First-principles data

heavily boron-doped Si3Ge (P-4m2) with 4.17% silicon-site substitution (1.5×10²¹ cm⁻³), ordered alloy, periodic array of neutral dopants, site beside 4 Si, at the undoped r2SCAN lattice, site symmetry -42m, no spin-orbit coupling; HSE06 on r2SCAN geometries (remark: not checked against measurements; another form is close in energy, and other methods may prefer it); energy of the conduction valley at 0.33 of the way from Γ to Z relative to the band edge (undoped host) 0.180 eV; change on doping in the energy of the conduction valley at 0.33 of the way from Γ to Z relative to the band edge 0.077 eV